Formula & Symmetry & Case & Functional & Remark & Result \\
\hline
WMoN$_{2}$ & Pmm2 & -1% uniaxial strain along [100] & DFT (LDA) & - & mean Fermi velocity 5.338 10⁵ m/s \\
simple cubic elemental bismuth & - & - & DFT-r2SCAN & doubtful & mean Fermi velocity 17.57 10⁵ m/s \\
Heusler FeCo$_{2}$Ge & Fm-3m & - & DFT-r2SCAN & - & mean Fermi velocity 9.804 10⁵ m/s; largest spin moment on one atom 3.097 μB \\
rock-salt argentous fluoride & Fm-3m & - & PBEsol+SOC & - & mean Fermi velocity 2.155 10⁵ m/s \\
zirconium(I) bromide & R-3m & +2.4% biaxial strain in the (0001) plane, other dimensions held & vdW-DF-cx & - & mean Fermi velocity 1.596 10⁵ m/s; energy relative to the unstrained cell 13.07 meV/atom; mean in-plane stress, positive in tension 3.431 GPa \\
ZrMoN$_{2}$ & P-6m2 & +2% biaxial strain in the (10-10) plane, other dimensions held & DFT-PBEsol & doubtful & mean Fermi velocity 2.464 10⁵ m/s \\
La$_{2}$ScHf & Pmm2 & - & DFT (LDA) & - & mean Fermi velocity 2.042 10⁵ m/s \\
TiRuNiGa & P4mm & - & DFT-PBE & doubtful & mean Fermi velocity 3.624 10⁵ m/s \\
zirconium(III) nitride & P6$_{3}$/mmc & -1.5% biaxial strain in the (11-20) plane, other dimensions held & SCAN & doubtful & mean Fermi velocity 4.825 10⁵ m/s \\
copper diiodide & P4/mmm & - & SCAN & - & mean Fermi velocity 6.532 10⁵ m/s \\
zirconium(IV) selenide & Fm-3m & - & LDA+SOC & - & mean Fermi velocity 3.218 10⁵ m/s \\
CdMg & P-6m2 & - & DFT-PBE & doubtful & mean Fermi velocity 10.76 10⁵ m/s \\
Al$_{2}$SbP & P-6m2 & - & PBE+D3(BJ) & - & mean Fermi velocity 5.683 10⁵ m/s \\
FeAl$_{2}$ & I4/mmm & on the lattice of RuAl2 & DFT-PBEsol & - & mean Fermi velocity 1.853 10⁵ m/s; shear modulus (Hill average) 81.32 GPa; Young's modulus (Hill average) 193.5 GPa; elastic constant C11 170.4 GPa; elastic constant C12 57.23 GPa; elastic constant C13 76.94 GPa \\
VTiN$_{2}$ & P-3m1 & - & DFT-PBEsol & - & mean Fermi velocity 2.600 10⁵ m/s; spin polarisation near the Fermi level 1.88 %; largest spin moment on one atom 0.178 μB \\
L12 PtCu$_{3}$ & - & - & AM05 & doubtful & mean Fermi velocity 5.860 10⁵ m/s \\
FeIr$_{3}$ & Pm-3m & - & r2SCAN+rVV10 & not the ground state; doubtful & mean Fermi velocity 4.003 10⁵ m/s \\
Ru$_{2}$PtNi & P3m1 & - & DFT-PBEsol & - & mean Fermi velocity 3.149 10⁵ m/s \\
NaSn3 & Pm-3m & +1.2% uniaxial strain along [001] & DFT (LDA) & doubtful & mean Fermi velocity 7.381 10⁵ m/s \\
AgCo & R-3m & - & DFT-PBE & doubtful & mean Fermi velocity 3.514 10⁵ m/s \\
hexagonal close-packed metallic silver & - & started as hcp & DFT-PBE & doubtful & mean Fermi velocity 12.96 10⁵ m/s \\
YC2 & P6/mmm & on the lattice of YB2 & rSCAN & doubtful & mean Fermi velocity 7.107 10⁵ m/s \\
Zr$_{2}$V & P-6m2 & - & revPBE & doubtful & mean Fermi velocity 2.523 10⁵ m/s \\
hcp zinc metal & - & at 5 GPa & DFT-r2SCAN & doubtful & mean Fermi velocity 15.17 10⁵ m/s \\